Computed values

When Sc3Mn2IrSnGe2 (Amm2) is calculated with DFT-PBEsol, the volume is 17.0 Å³/atom.

When Ru3IrCu2Al6 (P4/mmm) is calculated with r²SCAN+SOC, the density of states within about 0.4 eV of the Fermi level is 0.454 states/eV per atom.

When the neutral Sb vacancy (VSb) in YPd2Sb (P63/mmc) (supercell size: 32 atoms, reference: pure elements) is calculated with DFT-PBEsol, the formation energy is 2.84 eV.

When a substitutional Ni impurity at the Rh site (NiRh) in La7Rh3 (P63mc) (1 out of 12) is calculated with r²SCAN+rVV10 (remark: doubtful: it includes the strain energy of another functional's geometry), the substitution energy is 1.09 eV.